First-principles data

According to PBEsol, Ba2PdNiSb2 (barium palladium nickel antimonide) (P-6m2, No. 187) ((0001) in-plane biaxial strain of +1.2%) has a strain normal to the (0001) plane of -0.975 %.

According to r2SCAN, Ti6O (P-31c) (+2% biaxial strain in the (0001) plane) has a strain normal to the (0001) plane of -1.116 %.

According to HSE06, CsLaSTe (R3m) (-3.6% biaxial strain in the (0001) plane) has a strain normal to the (0001) plane of 2.421 %.

According to r2SCAN, Ni2CuSn4 (R-3m) (+1% biaxial strain in the (0001) plane) has a strain normal to the (0001) plane of -0.747 %.

At the HSE06 level, NaBaLaBr6 (sodium barium lanthanum bromide) (P3, No. 143) ((0001) in-plane biaxial strain of +0.5%) shows a strain normal to the (0001) plane of -0.564 %.

According to r2SCAN+D3(BJ), Hf4TiS5Se5 (P3m1, No. 156) ((0001) in-plane biaxial strain of -1%) has a strain normal to the (0001) plane of 0.437 %.

At the r2SCAN level, Hf2InP (hafnium indium phosphide) (P63/mmc, No. 194) ((0001) in-plane biaxial strain of +0.75%) shows a strain normal to the (0001) plane of -0.748 %.

At the r2SCAN level, Ba5As3 (barium arsenide) (P63/mcm, No. 193) ((0001) in-plane biaxial strain of +4.5%) shows a strain normal to the (0001) plane of -4.734 %.

At the r2SCAN+rVV10 level, Sc2SeTe2 (R3m, No. 160) ((0001) in-plane biaxial strain of +2.4%) shows a strain normal to the (0001) plane of -1.464 %.

According to r2SCAN+rVV10, W2MoVTe8 (tungsten molybdenum vanadium telluride) (P3m1, No. 156) ((0001) in-plane biaxial strain of -0.75%) has a strain normal to the (0001) plane of 0.397 %.

According to r2SCAN, C14 TiCr2 (P63/mmc) (-2% biaxial strain in the (0001) plane) has a strain normal to the (0001) plane of 2.173 %.

According to r2SCAN, the Cu-Al compound Cu2Al5 (R-3m, No. 166) ((0001) in-plane biaxial strain of +0.8%) has a strain normal to the (0001) plane of -0.462 %.

At the r2SCAN level, In3Al2N2As3 (R3m, No. 160) ((0001) in-plane biaxial strain of +1.2%) shows a strain normal to the (0001) plane of -0.700 %.

According to PBEsol, Eu2H3Cl (P-3m1) (+2.4% biaxial strain in the (0001) plane) has a strain normal to the (0001) plane of -1.530 %.

According to r2SCAN, YSc2Al2N5 (yttrium scandium aluminum nitride) (R3m, No. 160) ((0001) in-plane biaxial strain of -3%) has a strain normal to the (0001) plane of 1.107 %.

At the HSE06 level, CaSnC2O6 (R-3, No. 148) ((0001) in-plane biaxial strain of +3%) shows a strain normal to the (0001) plane of -4.360 %.